Calculated properties

We ran DD-PBE0 on HSE06 geometries on a C-for-O substitution neighboring a Cl-for-O substitution in corundum (Al₂O₃) (0 charge state, S = 1/2, symmetry close to C1) and found that its net spin magnetization summed over all Al sites is 0.10 electrons, its net spin magnetization summed over all C sites is 0.74 electrons, its net spin magnetization summed over all Cl sites is 0.06 electrons and its net spin magnetization summed over all O sites is 0.11 electrons. When a Ca-for-Al substitution neighboring a Sc-for-Al substitution in w-AlN (+1 charge state, spin-1, near-Cs symmetry) is calculated with PBEsol on HSE06 geometries, the net spin magnetization summed over all Al sites is 0.03 electrons, the net spin magnetization summed over all Ca sites is 0.09 electrons, the net spin magnetization summed over all N sites is 1.88 electrons and the net spin magnetization summed over all Sc sites is 0.00 electrons.